Calculated properties

Si(100)-(2×1), with one H on each dimer atom, after adding 5.1 HF per nm², one impact of a neutral 25 eV Ar atom, incident along the normal, aimed at a point 0.1 Å from the highest Si atom, on a line that passes 1.17 Å from H 1.0 Å above the top and 1.29 Å from H 0.5 Å above the top, slab at 0 K; r2SCAN (remark: not checked against measurements; a longer run might end differently; one trajectory, not a mean); lasting energy change (of the relaxed slab and whatever left it, at rest, over the untouched slab and the free projectile): 2.56 eV
fluorinated m-HfO<sub>2</sub>(-111) (18.3 F nm⁻²) after 4.6 nm⁻² O → 2 F exchanges, one impact of a neutral 25 eV Ar atom, at normal incidence onto a 0 K slab, aimed 0.1 Å from the highest Hf, flight line 1.35 Å from F (height 1.2 Å above the top) and 1.67 Å from F (height 1.0 Å above the top); RPBE on r2SCAN geometries (remark: not checked against measurements; one trajectory, not a mean); lasting energy change (of the relaxed slab and whatever left it, at rest, over the untouched slab and the free projectile): 2.52 eV
a-SiO<sub>2</sub> surface model carrying 1.4 free OH per square nanometre, one impact of a neutral 50 eV Ar atom, angle of incidence 75° (normal = 0°), 1.09 Å from O 0.7 Å below the top and 0.87 Å from Si 1.7 Å below the top, 0 K; PBEsol on r2SCAN geometries (remark: not checked against measurements; one trajectory, not a mean; a learned potential made the glass); lasting energy change (of the relaxed slab and whatever left it, at rest, over the untouched slab and the free projectile): 2.14 eV